## rutile (titanium dioxide), Cr_Ti defect, spin magnetic moments of 1 and 2 μB in charge states +1 and 0, respectively
HSE06 hybrid DFT results
remark: depends on the cell's size; the host also self-traps holes; such energies were too low in their lab check
vertical photoionization energy for hole emission from charge state +1: 1.87 eV

## In-Ga-Zn oxide (amorphous, 1:1:2 metal atomic ratio), O atom (bonded to 1 In, 2 Ga and 1 Zn; to 1 In and 2 Ga without the defect; 3.40 Å from the defect) at an O vacancy holding one H (charge -1; as H on metal; the missing O was bonded to 1 In, 1 Ga and 2 Zn; nearest metals In at 1.7 Å, Zn at 2.1 Å, Zn at 2.2 Å, Ga at 2.6 Å and Ga at 3.5 Å)
HSE06 on r²SCAN geometries results
remark: such values missed their lab check; a learned potential made the glass; metals trap two of the electrons, and in HSE06 such forms are almost never as stable as charge +1
¹⁷O quadrupole coupling constant (C_Q): 3.13 MHz